When the ThN(100) (Fm$\bar{3}$m)/LaCuOS(001) (P4/nmm) interface is calculated with r²SCAN+rVV10 with HSE06 band edges (remark: this method failed a lab check: a barrier's change between two metals on one substrate), the Schottky barrier Φ$_n$ is 0.672 eV and the Schottky barrier Φ$_p$ is 2.18 eV. We ran r²SCAN+rVV10 with HSE06 band edges on the Fe$_3$C(010) (Pnma)/Na$_3$As(10$\bar{1}$0) (P6$_3$/mmc) interface (remark: this method failed a lab check: a barrier's change between two metals on one substrate) and found that its Schottky barrier Φ$_n$ is -0.136 eV and its Schottky barrier Φ$_p$ is 0.852 eV. When the Au(100) (Fm$\bar{3}$m)/MgB$_7$(010) (Imma) interface, fit 4 is calculated with r²SCAN+rVV10 with HSE06 band edges (remark: this method failed a lab check: a barrier's change between two metals on one substrate), the Schottky barrier Φ$_n$ is 1.32 eV and the Schottky barrier Φ$_p$ is 0.835 eV. When the PrCd(110) (Pm$\bar{3}$m)/Ca$_3$VN$_3$(001) (Cmcm) interface is calculated with r²SCAN+rVV10 with HSE06 band edges (remark: this method failed a lab check: a barrier's change between two metals on one substrate; 4f levels left out), the Schottky barrier Φ$_n$ is 0.496 eV and the Schottky barrier Φ$_p$ is 1.41 eV. We ran r²SCAN+rVV10 with HSE06 band edges on the RuO$_2$(100) (P4$_2$/mnm)/ZnSe(110) (F$\bar{4}$3m) interface (remark: this method failed a lab check: a barrier's change between two metals on one substrate) and found that its Schottky barrier Φ$_n$ is 0.772 eV and its Schottky barrier Φ$_p$ is 1.57 eV. When Cmcm ZrSi2(010) on Fd-3m Ge(100) is calculated with r²SCAN+rVV10 with HSE06 band edges (remark: this method failed a lab check: a barrier's change between two metals on one substrate), the Schottky barrier Φ$_n$ is 0.610 eV and the Schottky barrier Φ$_p$ is 0.0611 eV. We ran r²SCAN+rVV10 with HSE06 band edges on the YZn(110) (Pm$\bar{3}$m)/SrCaSn(100) (Pnma) interface, fit 3 (remark: this method failed a lab check: a barrier's change between two metals on one substrate) and found that its Schottky barrier Φ$_n$ is 0.197 eV and its Schottky barrier Φ$_p$ is 0.422 eV. When the Al(111) (Fm$\bar{3}$m)/Mg$_2$V$_2$O$_7$(010) (P$\bar{1}$) interface is calculated with r²SCAN+rVV10 with HSE06 band edges (remark: this method failed a lab check: a barrier's change between two metals on one substrate), the Schottky barrier Φ$_n$ is 0.519 eV and the Schottky barrier Φ$_p$ is 3.70 eV. We ran r²SCAN+rVV10 with HSE06 band edges on the TiSe(10$\bar{1}$0) (P6$_3$/mmc)/Ba$_4$Sb$_2$O(001) (I4/mmm) interface (remark: this method failed a lab check: a barrier's change between two metals on one substrate) and found that its Schottky barrier Φ$_n$ is 0.523 eV and its Schottky barrier Φ$_p$ is 0.433 eV. We ran r²SCAN+rVV10 with HSE06 band edges on the NbN(100) (Fm$\bar{3}$m)/SrCaSn(100) (Pnma) interface (remark: this method failed a lab check: a barrier's change between two metals on one substrate) and found that its Schottky barrier Φ$_n$ is 0.354 eV and its Schottky barrier Φ$_p$ is 0.266 eV. When Ti5Si3 on CdZnTe2(110) is calculated with r²SCAN with HSE06 band edges (remark: this method failed a lab check: a barrier's change between two contacts on one III–V crystal; this method failed a lab check: a barrier's change between two nitrides or other such compounds on Si or Ge), the Schottky barrier Φ$_n$ is 0.530 eV and the Schottky barrier Φ$_p$ is 0.946 eV. When the interface between Hf$_5$Ge$_3$ and Ge(110) is calculated with r²SCAN with HSE06 band edges, the Schottky barrier Φ$_n$ is 0.483 eV and the Schottky barrier Φ$_p$ is 0.170 eV. When the Fe(100) (Im$\bar{3}$m)/MgAl$_2$O$_4$(100) (Fd$\bar{3}$m) interface, fit 2 is calculated with r²SCAN+rVV10 with HSE06 band edges (remark: this method failed a lab check: a barrier's change between two metals on one substrate), the Schottky barrier Φ$_n$ is 3.05 eV and the Schottky barrier Φ$_p$ is 4.22 eV. When the NiSi(001) (Pnma)/TiO$_2$(100) (P4$_2$/mnm) interface is calculated with r²SCAN+rVV10 with HSE06 band edges (remark: this method failed a lab check: a barrier's change between two metals on one substrate), the Schottky barrier Φ$_n$ is 0.479 eV and the Schottky barrier Φ$_p$ is 2.90 eV. When the MoP(10$\bar{1}$0) (P$\bar{6}$m2)/Ag$_2$O(100) (Pn$\bar{3}$m) interface, fit 3 is calculated with r²SCAN+rVV10 with HSE06 band edges (remark: this method failed a lab check: a barrier's change between two metals on one substrate), the Schottky barrier Φ$_n$ is 0.166 eV and the Schottky barrier Φ$_p$ is 0.864 eV. When the interface between Lu$_3$Si$_5$ and AlGaAs$_2$(001) is calculated with r²SCAN with HSE06 band edges (remark: this method failed a lab check: a barrier's change between two contacts on one III–V crystal; this method failed a lab check: a barrier's change between two nitrides or other such compounds on Si or Ge), the Schottky barrier Φ$_n$ is 0.386 eV and the Schottky barrier Φ$_p$ is 1.35 eV. When the VRh$_3$(110) (Pm$\bar{3}$m)/CaSnO$_3$(100) (Pnma) interface is calculated with r²SCAN+rVV10 with HSE06 band edges (remark: this method failed a lab check: a barrier's change between two metals on one substrate), the Schottky barrier Φ$_n$ is 1.07 eV and the Schottky barrier Φ$_p$ is 3.13 eV. We ran r²SCAN with HSE06 band edges on the interface between In and BAs(001) (remark: this method failed a lab check: a barrier's change between two contacts on one III–V crystal; this method failed a lab check: a barrier's change between two nitrides or other such compounds on Si or Ge) and found that its Schottky barrier Φ$_n$ is 1.31 eV and its Schottky barrier Φ$_p$ is 0.449 eV. When the PtSi(100) (Pnma)/4H SiC(0001)A interface is calculated with r²SCAN+rVV10 with HSE06 band edges (remark: this method failed a lab check: a barrier's change between two metals on one substrate), the Schottky barrier Φ$_n$ is 1.84 eV and the Schottky barrier Φ$_p$ is 1.30 eV. We ran r²SCAN+rVV10 with HSE06 band edges on the NbN(100) (Fm$\bar{3}$m)/AgGaSe$_2$(101) (I$\bar{4}$2d) interface (remark: this method failed a lab check: a barrier's change between two metals on one substrate) and found that its Schottky barrier Φ$_n$ is 0.873 eV and its Schottky barrier Φ$_p$ is 0.516 eV. We ran r²SCAN+rVV10 with HSE06 band edges on the WN(10$\bar{1}$0) (P$\bar{6}$m2)/PbTiO$_3$(100) (P4mm) interface (remark: this method failed a lab check: a barrier's change between two metals on one substrate) and found that its Schottky barrier Φ$_n$ is 0.722 eV and its Schottky barrier Φ$_p$ is 2.14 eV. We ran r²SCAN+rVV10 with HSE06 band edges on the Ni$_2$Si(100) (Pnma)/BaH$_2$(011) (Pnma) interface (remark: this method failed a lab check: a barrier's change between two metals on one substrate) and found that its Schottky barrier Φ$_n$ is 1.39 eV and its Schottky barrier Φ$_p$ is 2.49 eV. When Au(111) on ZnWO4(010) (wolframite structure) is calculated with r²SCAN+rVV10 with HSE06 band edges, the Schottky barrier Φ$_n$ is 1.45 eV. We ran r²SCAN+rVV10 with HSE06 band edges on monolayer TiS3 on Ni(111) (remark: the sheet didn't stay whole; this method failed a lab check: a barrier's change between two contacts, against spectra) and found that its Schottky barrier Φ$_n$ is 0.198 eV and its Schottky barrier Φ$_p$ is 0.917 eV.